First-principles data

We ran transition-state theory on r2SCAN+rVV10 on the reaction [C3H5O]* + HfCl4 → Cl* + [C3H5O]HfCl3 at a full inhibitor layer of acetone (bound by acetone → C3H5O* + ½ H2; 4.7 per nm²) on W (110), bare (1.48 nm² surface unit cell, gas-phase pressure of 10 Pa) (remark: not checked against measurements; from a constrained structure, not a true saddle; the top may be a constrained point on the way into the layer; with estimated vibrations) and found that its Arrhenius activation energy of the reaction from the adsorbed state at 250 °C is 0.01 eV, its log10(ν / s⁻¹) of the reaction out of the adsorbed state at 250 °C is 11.3, its log10 of the surface reaction rate constant relative to the adsorbed state, k in s⁻¹, T = 250 °C is 11.2 and its log10 of the reactive sticking coefficient at 250 °C is -1.9.
We ran transition-state theory on r2SCAN+rVV10 on tricarbonyl(trimethylenemethane)ruthenium adsorbed on a full inhibitor layer of (tert-butyl)(dimethylamino)dimethylsilane (bound by SiMe2(tBu)(NMe2) → SiC8H20N* + ½ H2; 1.9 per nm²), less one molecule per cell, on Ru (0001), bare (1.57 nm² surface unit cell, gas-phase pressure of 10 Pa) (remark: not checked against measurements; with estimated vibrations) and found that its lg θ_eq for molecular adsorption at 250 °C, with no reactions considered is 0.0.
We ran transition-state theory on rev-vdW-DF2//r2SCAN+rVV10 on tricarbonyl(trimethylenemethane)ruthenium adsorbed on a full inhibitor layer of iodoethane (bound by EtI → C2H5* + I*; 1.7 per nm²), less one molecule per cell, on clean TiN (100) facet (1.78 nm² surface unit cell, gas-phase pressure of 10 Pa) (remark: not checked against measurements; a better pose may have been missed; its electronic state is in doubt; with estimated vibrations) and found that its lg θ_eq for molecular adsorption at 250 °C, with no reactions considered is -6.6.
When tetrakis(dimethylamido)hafnium adsorbed on a full inhibitor layer of isopropanol (bound by iPrOH + OH* → C3H7O* + H2O; 5.0 per nm²), less one molecule per cell, on amorphous HfO2 with 6.7×10¹⁴ OH/cm² (1.19 nm² periodic slab model) is calculated with transition-state theory on optB88-vdW//r2SCAN+rVV10 (remark: not checked against measurements; one patch of a glass that a learned potential made; with estimated vibrations), the log10 of the molecular desorption rate constant in s⁻¹ at 150 °C is 9.2, the log10 of the molecular desorption rate constant in s⁻¹ at 250 °C is 11.1 and the log10 of the molecular desorption rate constant in s⁻¹ at 350 °C is 12.4.